Simulation summary

| formula | space group | theory | result |
|---|---|---|---|
| K4MgPu3O12 | Im-3m | r²SCAN | electron effective mass m* 3.30 m_e |
| C5H5N5O2 | P-1 | HSE | computed E$_{g}$ (direct) 2.44 eV; computed E$_{g}$ (with SOC) 2.40 eV |
| monoclinic NH$_{4}$Y(C$_{2}$O$_{4}$)(SO$_{4}$)·H$_{2}$O | P2$_{1}$/c, no. 14 | r2SCAN+rVV10 | electron effective mass along b 1.8 m_e; conduction-band effective mass 7° off the bc-plane normal 8.6 m_e; electron effective mass at 7° from the c axis 9.5 m_e |
| trigonal Ti3MnC2As2 | P3m1, no. 156 | r²SCAN | Mn atomic magnetic moment μ(Mn) 2.33 Bohr magnetons |
| tetragonal Cs$_{4}$Mn$_{3}$F$_{10}$ | I4/mmm, no. 139 | r2SCAN+U | nearest-neighbour bond length d(Mn–F) 2.09 angstrom; nearest-neighbour bond length d(Cs–F) 3.06 angstrom |
| tetragonal VFePt$_{2}$ | P4/mmm, no. 123 | r²SCAN | colour parameter L* 83; a* value 1; CIELAB b* 2; chroma in the CIE L*a*b* colour space 2 |
| hexagonal Lu$_{5}$Ir$_{3}$ | P6$_{3}$/mcm, no. 193 | r²SCAN | total DOS at the Fermi energy calculated with SOC 0.46 per eV per atom; binding energy per atom relative to free atoms (SOC included) 5.89 eV/atom |
| cubic TaNbCrFe | F$\bar{4}$3m, no. 216 | r²SCAN | n(Ta 5d) per atom summed over filled states 4.0; normalized first moment of the occupied Ta 5d projected density of states about E$_{F}$ -2.54 eV; n(Nb 4d) per atom summed over filled states 4.3; normalized first moment of the occupied Nb 4d projected density of states about E$_{F}$ -2.61 eV; n(Cr 3d) per atom summed over filled states 5.3; normalized first moment of the occupied Cr 3d projected density of states about E$_{F}$ -1.57 eV |